## BiAgSCl2 in Cmcm, zirconium incorporated on the bismuth sublattice, site fraction 1/6
LAK results
calculated widest DOS gap near the Fermi level EF: 1.510 eV
calculated gap between the highest occupied and lowest unoccupied levels: 0.000 eV

## ZrHfGe2O8 in P2
DFT (PBEsol) results
remark: doubtful
electron effective mass m*: 1.47 m_e

## TiZrC2 in Pmmn, (010)-oriented surface, d_slab = 6.8 Å
DFT (r2SCAN) results
remark: doubtful: it includes the strain energy of another functional's geometry
surface energy γ: 1.6 J/m^2

## KLaHf2O6 in I-42m, (100) surface, 8.5 Å film
DFT (PBEsol) results
ionisation energy: 5.9 eV

## cubic strontium zirconium oxide in Pm-3m
DFT (PBE) results
Hill-averaged shear modulus GH: 91.03 GPa
modulus of elasticity (Hill average): 228.1 GPa
C11: 313.9 GPa
C12: 73.56 GPa
C44: 75.51 GPa
Poisson's ratio from the Hill-averaged bulk and shear moduli: 0.253
lab value: SrZrO3 (Pnma): Poisson's ratio 0.25; SrZrO3 (perovskite, Pnma): Young's modulus 170 GPa

## RuWSi in P31m, neutral tungsten vacancy, cell size N_atoms = 27
DFT (r2SCAN) results
remark: doubtful: the average over energy may be far from the value at the Fermi level itself, and can even change the other way
DOS within ~0.4 eV of EF: 0.741 states/eV per atom

## TaTiO4 in I41md, (110)-oriented surface, d_slab = 4.7 Å
DFT (PBEsol) results
magnetization M: 0.2 μB per atom

## InGa4P3As2 in R3m, (11-20) surface, 6.0 Å film
DFT (PBEsol) results
surface energy γ: 0.8 J/m^2

## TaSiC2 in P63mc
AM05 results
DOS within ~0.4 eV of EF: 0.338 states/eV per atom

## Ga3As2P in I-4m2, carbon incorporated on the arsenic sublattice, site fraction 1/10
DFT (PBEsol) results
calculated widest DOS gap near the Fermi level EF: 0.996 eV
calculated gap between the highest occupied and lowest unoccupied levels: 0.000 eV

## titania(B), (100)-oriented surface, d_slab = 11.7 Å
HSEsol results
calculated energy band gap: 4.4 eV
lab value: TiO2 (TiO2 (B), C2/m): band gap 3.0 eV (n-type)

## Al5P4As in I-4, (100)-oriented surface, d_slab = 13.1 Å
HSE06@PBE results
calculated energy band gap: 1.0 eV

## ZrHf2S6 in C2/m, free-standing 2D crystal, layer count 1
HSE06@PBE results
ionisation energy: 6.9 eV

## MoNb2N3 in Cmcm
r2SCAN+D3(BJ)-ATM results
DOS within ~0.4 eV of EF: 0.305 states/eV per atom

## rock-salt yttrium monoxide, (001)-oriented surface, d_slab = 14.5 Å
SevenNet-0 (machine-learned potential) results
surface energy γ: 0.7 J/m^2

## WIn2O6 in P42/mnm, (001)-oriented surface, d_slab = 4.8 Å
WC results
remark: doubtful: it includes the strain energy of another functional's geometry
surface energy γ: 1.5 J/m^2

## TaFeS4 in P-6m2, neutral sulfur vacancy (next to 3 Ta), 24 atoms per supercell, pure elements as reference
PET-OMat-S (machine-learned potential) results
remark: doubtful: it includes the strain energy of another functional's geometry
ΔEf: 2.6 eV

## disilicon dinitride oxide in Cmc21, (010)-oriented surface, d_slab = 11.1 Å
DFT (LDA) results
calculated energy band gap: 3.1 eV

## InSbY3Al3N8 in Pm
DFT (PBE) results
V/N: 14 Å3/atom

## D023 zirconium trialuminide
rev-vdW-DF2 results
DOS within ~0.4 eV of EF: 0.266 states/eV per atom

## CoFe in Cmmm, (010) surface, 8.1 Å film
DFT (PBE) results
magnetization M: 2.2 μB per atom

## AlIn6P7 in I-4m2, neutral phosphorus vacancy (site 3 of 4), 28 atoms per supercell, pure elements as reference
DFT (LDA) results
ΔEf: 3.0 eV

## Cr3Ag2Se5STe in P31m
DFT (PBEsol) results
formation energy per atom: -0.3 eV per atom

## HfZrNbN3 in P3m1, (11-20) surface, 4.8 Å film
DFT (PBEsol) results
work function Φ: 3.6 eV